DFT results

formula	space group	system	theory	result	measured
inverse spinel NFO	No. 74	transition: Curie	r²SCAN linear response	Weiss temperature from linear-response exchange parameters -1156 K; spin-wave bandwidth (linear response) 181 meV; Dsw (linear response) 1484 meV Å²	-
K₂PdBr₃Cl	No. 38	-	r²SCAN+rVV10	D_calc 3.49 g/cc; decomposition energy (negative if stable) 0 meV per atom; crystal binding energy relative to isolated atoms 3.13 eV atom⁻¹	-
BaFe₂O₄ (barium monoferrite)	No. 40	-	r²SCAN+U	D_calc 4.56 g/cc	BaFe2O4 (hexagonal, P63/mmc): density 4.78 g/cm³ (298 K, X-ray)
Li₂BeP₄O₁₂	No. 114	-	r²SCAN, on the structure from HSE06	r2SCAN electronic dielectric constant ε∞ 2.38	-
Ba3Lu2O6	R-3c	-	DFT (PBEsol)	calculated band-gap energy 3.25 eV	-
Ti₃Mn₂Sb₃O	No. 193	-	DFT (r2SCAN)	D_calc 7.14 g/cc; decomposition energy (negative if stable) 158 meV per atom; crystal binding energy relative to isolated atoms 4.22 eV atom⁻¹; Fermi-level density of states 0.43 per eV per atom	-
CaIr₃Ge₂	No. 74	-	DFT (r2SCAN)	ΔHf -0.56 eV atom⁻¹	-
BeAs₂O₆	No. 121	-	DFT (r2SCAN)	volume per atom 17.1 Å^3/atom	-
TlMoF₆	No. 12	-	r²SCAN+U	D_calc 5.18 g/cc; decomposition energy (negative if stable) 5 meV per atom	-
TiMnSn	P4/nmm	-	DFT (r2SCAN)	calculated band-gap energy 0.00 eV	-
double perovskite barium indium tantalate	-	-	DFT (PBE)	net spin moment 0.00 μB per atom	-
NaBaAlTe3	Cmcm	no spin	DFT (r2SCAN)	volume per atom 34.3 Å^3/atom	-